Formula	Space group	System	Method	Result
monoclinic gold aluminum sulfide (AuAlS2)	P2/c, #13	-	r2SCAN+rVV10	electron effective mass 0.28 m₀
Ti2GeSi	Pmma	-	r2SCAN+rVV10	N(E) within ~0.2 eV of E_F 0.362 states/eV per atom
tetragonal lanthanum nickel phosphide (La2NiP2)	I4/mmm, #139	+3% biaxial strain in (100), no Poisson relaxation	DFT-PBEsol	N(E) within ~0.2 eV of E_F 0.297 states/eV per atom; strain energy per atom 18.75 meV/atom; mean in-plane stress (negative in compression) 4.018 GPa
L12 TaCo3	Pm-3m, #221	-	DFT-r2SCAN	N(E) within ~0.2 eV of E_F 0.688 states/eV per atom; average electron speed at the Fermi level 3.051 10⁵ m/s